compound & symmetry & case & method & remark & isotropic component of the ¹⁷⁷Hf hyperfine tensor [MHz] & ¹⁷⁷Hf dipolar HFC A$_{dip}$ (A∥ = A$_{iso}$ + 2A_dip) [MHz] \\
\hline
baddeleyite-type hafnium(IV) oxide & - & calcium–niobium defect pair (Ca$_\text{Hf}$–Nb$_\text{Hf}$), charge -2, spin 1/2, about C1 symmetry, nucleus: Hf with 7 O at 2.06 to 2.26 Å, 3.44 Å from the atom with the most spin & DD-PBE0 on HSE06 geometries & hardly checked against measurements for such a metal; the isotropic part lacks core polarization & 8.20 & -0.17 \\
hafnium zirconate & Pc, No. 7 & hafnium-site manganese, polar orthorhombic phase, Hf and Zr in alternate (001) planes, charge 0, spin 3/2, about C1 symmetry, nucleus: Hf with 7 O at 2.02 to 2.37 Å, 3.43 Å from the atom with the most spin & DFT-HSE06 & hardly checked against measurements for such a metal; the isotropic part lacks core polarization & 2.03 & 0.23 \\